crystal & space group & case & functional & remark & engineering strain corresponding to the ideal tensile strength [%] \\
\hline
Nb & Im-3m & in tension along [100], other stresses relaxed & GGA-PBEsol & not checked against measurements; in r2SCAN an instability sets in before the peak & 17.5 \\
W & Im-3m & in tension along [111], other stresses relaxed & r²SCAN & not checked against measurements & 25 \\
Al & No. 225 & under [100] uniaxial tensile stress & r²SCAN & not checked against measurements; in r2SCAN an instability sets in before the peak & 30 \\
CoSi2 & No. 225 & CaF2-type, under uniaxial tensile stress along [111] & RPBE & not checked against measurements; in r2SCAN an instability sets in before the peak & 30 \\
SiO2 & No. 152 & trigonal α-quartz lattice, stretched along [10-11], other strains unconstrained & RPBE & not checked against measurements; the indices depend on the axes' setting, which may be turned 180° about c from the usual one & 28.6 \\
TaN & No. 187 & WC-type crystal, [10-11] tensile test, cell otherwise free to relax & RPBE & not checked against measurements & 11.3 \\
In & No. 139 & body-centred tetragonal structure, in tension along [001], other stresses relaxed & GGA-PBEsol & not checked against measurements; in r2SCAN the structure is unstable, or nearly so, even before it's strained; earlier instabilities weren't tested & 40 \\
Ir & No. 225 & under [221] uniaxial tensile stress & GGA-PBEsol & not checked against measurements; in r2SCAN an instability sets in before the peak & 10.6 \\
TiSi2 & No. 70 & C54, lattice parameters b < a < c, under purely uniaxial tensile stress in the [001] direction & RPBE & not checked against measurements; in r2SCAN an instability sets in before the peak & 22.5 \\
MoSi2 & No. 139 & C11b phase, under uniaxial tensile stress along [110] & RPBE & not checked against measurements; in r2SCAN an instability sets in before the peak & 22.5 \\
RuSi & No. 221 & under [110] uniaxial tensile stress & r²SCAN & not checked against measurements; in r2SCAN an instability sets in before the peak & 22.5 \\
Ag & No. 225 & under [110] uniaxial tensile stress & r²SCAN & not checked against measurements & 7.5 \\
InAs & No. 216 & under [110] uniaxial tensile stress & GGA-PBEsol & not checked against measurements & 18.9 \\
AlN & No. 186 & wurtzite, uniaxial tension along [10-10], all other stress components relaxed & r²SCAN & not checked against measurements; the crystal gives way abruptly & 15.6 \\
Al2O3 & R-3c & corundum-type structure, in tension along [10-10], other stresses relaxed & RPBE & not checked against measurements & 10 \\